We ran HSE on As$_\text{Si}$–C$_\text{O}$ in α-quartz silicon(IV) oxide (charge 0, spin 1/2, about C1 symmetry, nucleus: O with 1 C at 1.35 Å and 1 Si at 1.64 Å, 1.35 Å from the atom with the most spin) and found that its ¹⁷O isotropic hyperfine coupling constant is -26.6 MHz, its anisotropic ¹⁷O hyperfine coupling constant b (A∥ = a + 2b) is -19.9 MHz, its C$_Q$(¹⁷O) is -9.72 MHz, its nuclear quadrupole coupling asymmetry η is 0.57, its Voronoi atomic spin population ρ is 0.112 electrons and its spin-up minus spin-down s occupation in the atom's PAW sphere is 0.003 electrons.